First-principles data

Within ωB97M-V/SMD//B3LYP-D4 with no outer waters, the aqueous conversion of [Bi(C10H12N2O8)(H2O)2]⁻ (dodecahedral, singlet, ligand bound by 2 amine N and 4 carboxyl O) to [Bi(C10H12N2O8)(H2O)]⁻ (capped trigonal prismatic, singlet, ligand bound by 2 amine N and 4 carboxyl O) (balanced by liquid water; ligand, in any protonation state: ethylenediaminetetraacetate) (remark: not checked against measurements) is found to have a standard Gibbs energy difference (products − reactants) at 25 °C of -7.2 kJ mol⁻¹.
Ir(cod)* + O* → Ir(cyclo[CCH2CH2CHCHCH2CH2CH])* + OH* on Ir(100) (cod: 1,5-cyclooctadiene) was studied in harmonic transition-state theory on optB88-vdW//rev-vdW-DF2 (remark: the same calculation in rev-vdW-DF2 missed its lab check on barriers), where its log10 of the forward reaction rate per site in s⁻¹ at unit coverages and 200 °C equals 4.5, its log10 of the forward reaction rate per site in s⁻¹ at unit coverages and 300 °C equals 5.9, its log10 of the forward reaction rate per site in s⁻¹ at unit coverages and 400 °C equals 6.9 and its log10 k_b (s⁻¹ per site, unit coverages) at 300 °C equals 5.6.
Within DD-PBE0, an O vacancy occupied by a single H atom in amorphous In-Si-Zn-O (In:Si:Zn = 3:1:2) (mean across sites) (remark: a learned potential made the glass; not checked against measurements; leaves out levels buried in the valence band, so may be too shallow; some of its traps are shallow in r2SCAN, and may ionise in a larger cell) is found to have an ε_def − E_CBM (occupied Kohn-Sham level), q = -1 of -1.74 eV.
adsorbed CH3C(CH2)NH2 on Co/Si-terminated CoSi2(110) was studied in rev-vdW-DF2, where its d(C_ads–Si_surf), shortest equals 1.95 angstrom, its d(N_ads–Co_surf), shortest equals 2.08 angstrom, its maximum C–C bond distance in the adsorbate equals 1.53 angstrom and its C–N bond distance in the adsorbate equals 1.51 angstrom.